DFT results

Cs2AgLuCl6 (space group Fm-3m) by r2SCAN meta-GGA => ε_elec from r2SCAN 3.07
MgCd2ZnS4 (space group Pc) by r2SCAN meta-GGA => E_f -1.06 eV atom⁻¹
CdS2 (space group P2_1/c) by r2SCAN+rVV10 => compression modulus 70 GPa
LiFe3Ir4 (space group P4/mmm) by r2SCAN meta-GGA => atomic volume 13.0 Å³ per atom
NaInGeSe4 (space group I222) by r2SCAN+rVV10 => atomic volume 27.9 Å³ per atom
CoSi4 (space group P4/mmm) by DFT (PBEsol) => compression modulus 153 GPa
La2Se2S (space group Pnma) by r2SCAN+rVV10 => atomic volume 27.1 Å³ per atom
Pd2WTe6 (space group P-31m) by rev-vdW-DF2 (remark: the magnetic order is undecided) => largest site-resolved magnetic moment 0.62 μB, saturation magnetic polarisation Js 0.05 T, modulus of the electron spin polarization P(EF) 10 %, min(E_non-FM) − EFM 2 meV per magnetic atom